Simulation summary

According to r²SCAN, RaCl2·2H2O in P21/c has a computed least direct gap of 5.77 eV and a computed band gap with spin-orbit coupling of 5.73 eV.